First-principles data

Ru interstitial in a-Nb2O5, charge +2, Fermi level at mid-gap, mean over cells' lowest sites; r2SCAN+rVV10 on r2SCAN geometries (remark: not checked against measurements; a learned potential made the glass; an electronic state is unsure; the glass settled further in some cells); formation energy with μ_Ru = E(bulk Ru) -0.17 eV; solution energy with a gas-phase Ru atom as reference -6.84 eV
complexation equilibrium [Zn(H2O)6]²⁺ + SO3²⁻ ⇌ [Zn(SO3)(H2O)5] + H2O in water, ligand, in any protonation state: sulfite; ωB97M-V/C-PCM//B3LYP-D4 with no outer waters (remark: the same calculation in ωB97M-V/SMD missed its lab check); log stability constant (log₁₀ K) at 25 °C 21.7
amorphous Si3N4 with surface densities of 4.3 NH2 and 4.3 NH per nm², tetrakis(dimethylamido)hafnium adsorbed on a full inhibitor layer of HCOOH (bound by HCOOH + NH2* → CHO2* + NH3; 4.3 per nm²), 1.16 nm² cell; HSE06-D3(BJ)//r2SCAN+rVV10 (remark: not checked against measurements; one patch of a glass that a learned potential made; the slab has a lower form); molecular adsorption energy (negative if bound) -1.01 eV
reaction C2H4* → CH2CH* + H* on Si-terminated ZrSi2(021) (axes c < a < b); harmonic transition-state theory on r2SCAN+rVV10//rev-vdW-DF2 (remark: the same calculation in rev-vdW-DF2 missed its lab check on barriers; the barrier may be too low, as DFT didn't follow the whole path); 200 °C forward rate constant, log10(k/s⁻¹) 4.1; 300 °C forward rate constant, log10(k/s⁻¹) 5.6; 400 °C forward rate constant, log10(k/s⁻¹) 6.7; log10 of the reverse rate constant in s⁻¹ at 300 °C, per site at unit coverages 1.9; base-10 logarithm of the reactive sticking coefficient at 300 °C 0.0
free-standing wurtzite (P6_3mc) AlN(10-10) slab with 6 cation layers, 2×1 cell, with 1 H2O taken up on each face per 31 Å² cell; r2SCAN+rVV10 (remark: not checked against measurements); ΔE vs. bulk WZ (P63mc) + free H2O at 0 K 93.3 meV per cation
otherwise H-covered Si(001)-2×1, band of the antisymmetric Si-H stretch of SiH3 bonded to Si (2 modes per cell) at the reacting site after the step Si2H6(g) → Si2H5* + H* (at the two atoms of one dimer (bare Si and bare Ge)), 2.4 nm² cell; rev-vdW-DF2 (remark: the product may have lower forms); mean bond length ⟨r⟩ of the stretching bonds 1.496 Å
Al3Sc in Pm-3m, free-standing 1.02 nm thick (100) film, 5 atomic layers, both faces Al-terminated, with 6 Cl atoms/nm² adsorbed in an ordered layer on the top face, 300 K, current along [011]; RPBE on rescaled r2SCAN geometries (remark: not checked against measurements); ballistic electrical conductance per unit width with a rigid -0.2 eV shift of the Fermi level 6.24 G₀/nm; ballistic electrical conductance per unit width with a rigid -0.1 eV shift of the Fermi level 5.69 G₀/nm; ballistic electrical conductance per unit width with a rigid +0.1 eV shift of the Fermi level 6.56 G₀/nm; ballistic electrical conductance per unit width with a rigid +0.2 eV shift of the Fermi level 6.65 G₀/nm
Si0.5Ge0.5(100)-(2×1) with one Cl per dimer atom, after substituting F for 0.8 Cl per nm², removal of one surface atom as SiF(g), 1.23 nm² cell; RPBE//r2SCAN+rVV10 (remark: not checked against measurements; an upper bound; one random arrangement of the alloy); E_rem, lowest value among the sites found, any ligands sourced from the surface 4.46 eV
freestanding HfO2 membrane with (111) faces and 8 cation layers, derived from the polar oIII polymorph (Pca2_1), polar axis c, with 4 H2O taken up on each face and 1 × (H⁺ taken off on the positive face and H⁺ added on the negative face) per 45 Å² cell; r2SCAN+rVV10 (remark: not checked against measurements); mean bond distance to the cations for 2-coordinate OH on the positively polarised face 2.17 Å; mean Bader charge of μ_2-OH on the face at the positive end of the polarization -0.69 e; mean bond length ⟨d⟩ between H2O and its 1 cation neighbour on the face with positive bound charge 2.28 Å; average QTAIM charge of H2O with 1 cation neighbor at the surface with positive polarization charge -0.01 e
coherent epitaxial Ni film on Pd(100); RPBE (remark: the same calculation in r2SCAN+rVV10 missed its lab check on wetting; the program warned about an electronic state; the slab's magnetism may be an artefact); energy cost per film atom of growing monolayer 1 from strain-free bulk metal (negative when wetting is favoured) 0.35 eV; Δγ = (EML/sub − E_sub − N E_bulk)/A 0.71 J/m2; energy released per atom on forming the first monolayer from free gas-phase atoms (positive if exothermic) 3.78 eV
one Re atom on a free-standing trigonal-prismatic (1H) TaS2 monolayer lacking one S atom in the upper face and the S atom directly beneath it, where it lands, in a periodic sheet of 46 atoms; rev-vdW-DF2; WF, atom side 5.82 eV
amorphous In-Ga-Zn oxide (In:Ga:Zn = 1:1:4), O atom (bonded to 1 Ga and 2 Zn at 1.82 to 1.89 Å), defect-free, quenched sample 4; r2SCAN with semicore states (remark: such values missed their lab check; a learned potential made the glass); C_Q(¹⁷O) 4.37 MHz